Calculated properties

Calculations on GeSi3C3Sn in C2, monoclinic (+3% biaxial strain parallel to (001)) with DFT-PBEsol yield a calculated smallest direct gap of 0.373 eV.